r²SCAN+rVV10 predicts that potassium zinc selenide (K2ZnSe2) (Ibam, orthorhombic) has a bulk modulus of 27 GPa.